First-principles data

CoCu15 [P-6m2] by PBEsol => DOS near EF (about ±0.4 eV) 0.552 states/eV per atom, electron spin polarization in an energy window around EF -27.85 %, largest single-site spin moment (m_max) 0.905 Bohr magnetons